First-principles data

DD-r2SCAN run on beta-Si3N4 in P63/m, N vacancy, N site with Si coordination number 3 and average bond distance 1.73 Å, supercell moment 0 μB for charge +3, 1 μB for charge +2 (remark: one charge is never the lowest (negative U); such barriers missed their lab check, and real ones can be far lower) finished: Marcus capture barrier (electron capture at charge +3) = 1.59 eV, classical capture barrier from the configuration-coordinate curves (hole capture at charge +2) = 0.01 eV, Marcus capture barrier (hole capture at charge +2) = 0.01 eV
HSE06 run on monoclinic HfO2 in P21/c, interstitial B, net spin 0 μB at charge -1 and 1 μB at charge -2 (remark: one charge is never the lowest (negative U); the host also self-traps holes; from an extrapolated curve; such barriers missed their lab check, and real ones can be far lower) finished: Marcus capture barrier (hole capture at charge -2) = 2.33 eV